DFT results

- MgV2O4 (space group I41/amd), at a pressure of 10 GPa: PBEsol calculated E_gap 0.00 eV
- PdF2-type cobalt difluoride, ↑↑ spin arrangement: r2SCAN-L magnetization M 1.00 Bohr magnetons per atom
- chromium mononitride (space group I4/mmm): r2SCAN+SOC calculated E_gap 0.00 eV
- Fe3Rh2 (space group P4/mmm): MACE-MPA-0 (machine-learned potential) (remark: without LO-TO splitting) highest phonon wavenumber at q = 0 (without LO–TO splitting) 248 cm^-1
- MnCo2Zn3 (space group Cmmm): PET-OMat-S (machine-learned potential) formation energy -0.01 eV/atom
- Ag2Zn2AlGaS6 (space group P1): PBEsol directionally averaged hole effective mass (harmonic mean) 1.102 m0, VRH shear modulus G 25.95 GPa, E_VRH 69.73 GPa, VRH Poisson's ratio 0.344, aggregate compressional wave velocity VP 5.014 km s⁻¹
- TiNbGe2Si2 (space group C2), -1.6% strain applied along the [010] axis: r2SCAN V/N 14.9 Å³/atom
- HgZn4Te5 (space group R3m), +2% uniaxial strain along [0001]: Stillinger-Weber (force field) V/N 29.6 Å³/atom
- CuGaTe2 (space group P-4m2): r2SCAN V/N 27.3 Å³/atom
- TaTiMoPd (space group P4mm), +3% shear deformation between [100] and [001]: LDA near-Fermi-level density of states (DOS, window half-width ≈ 0.2 eV) 0.771 states/eV per atom, Fermi velocity averaged over the Fermi surface 3.513 10⁵ m/s, energy difference ΔE with respect to the unstrained lattice 2.855 meV/atom, stress in shear 1.922 GPa
- CH3N3O2Se (space group P-1), at a pressure of 8 GPa: LDA V/N 8.8 Å³/atom
- rock-salt SnTe (space group Fm-3m), +1.5% uniaxial strain along [111]: M06-2X calculated E_gap 2.07 eV [experimental value: unstrained SnTe (NaCl type, Fm-3m): band gap = 0.18 eV (at L)]
- USSe (space group Pnma): PBEsol+SOC near-Fermi-level density of states (DOS, window half-width ≈ 0.4 eV) 1.667 states/eV per atom, maximum spin magnetic moment on a single atom 1.570 μ_B, maximum magnitude of the site-projected orbital moment 2.369 μ_B
- CaLiGa3 (space group I-4m2): HSE06 V/N 19.7 Å³/atom
- C6H14N2Te10 (space group P-1), -2.4% uniaxial deformation along [100], cell otherwise fixed: rVV10 directionally averaged hole effective mass (harmonic mean) 0.729 m0, energy difference ΔE with respect to the unstrained lattice 0.983 meV/atom, uniaxial tensile stress (negative in compression) -0.722 GPa
- cupric sulfide (space group C2/m): RPA@r2SCAN formation energy -0.25 eV/atom [experimental value: CuS (P63/mmc): formation enthalpy = -53.1 kJ/mol (298 K)]
- Ge3SeTe2 (space group Pmmn): BEEF-vdW (remark: doubtful) electron effective mass 0.15 m0
- Ti4VIn3 (space group I4/mmm), +1% strain applied along the [100] axis: SG4 V/N 17.6 Å³/atom
- La3Ni4Ga2 (space group C2/m): rMS-RPBEl calculated E_gap 0.00 eV
- MnFe5Pt2 (space group I4/mmm): WC magnetization M 2.02 Bohr magnetons per atom
- Rb2KAu3Sb2 (space group R-3m), at the lattice parameters of Rb2KAg3Sb2: HSE06 calculated E_gap 1.72 eV
- Fe6PtPdIr2 (space group P4mm): r2SCAN (remark: not the ground state; doubtful: it relaxed to a cell whose proportions differ from the given one's by over 8%) formation energy -0.13 eV/atom
- cubic YSn3: PBEsol near-Fermi-level density of states (DOS, window half-width ≈ 0.2 eV) 0.552 states/eV per atom, Fermi velocity averaged over the Fermi surface 7.346 10⁵ m/s, VRH shear modulus G 20.23 GPa, E_VRH 54.99 GPa, elastic stiffness c11 78.60 GPa, elastic stiffness c12 58.47 GPa
- C2H8N6NiS2 (space group P21/c): r2SCAN+rVV10 calculated smallest direct gap 1.843 eV